| Crystal | Space group | Method | Result |
|---|---|---|---|
| Hf1 Mg1 N2 | I41/amd | HSE06 | computed E_gap 1.78 eV |
| G-phase Ta6Co16Ge7 | - | r²SCAN | Ta 5d PDOS at EF (states/eV/Ta atom) 0.54; Co 3d PDOS at EF (states/eV/Co atom) 0.62; Ge 4s PDOS at EF (states/eV/Ge atom) 0.014; Ge 4p PDOS at EF (states/eV/Ge atom) 0.17 |
| Ba2 O6 Pd1 Sc1 | Fm-3m | r²SCAN | plasma frequency 1.49 eV; vF,rms 1.55 ×10⁵ m/s; ρ0 × λ 35.4 ×10⁻¹⁶ Ω m²; transport spin polarization Pt -100 % |
| Hg2AsBr | Pmma | r2SCAN+rVV10 | electron effective mass 0.11 m0 |